Calculated properties

Task: estimate the r2SCAN+rVV10 result for SbN (Cmc2₁, No. 36).
Answer: volume 18 Å³ per atom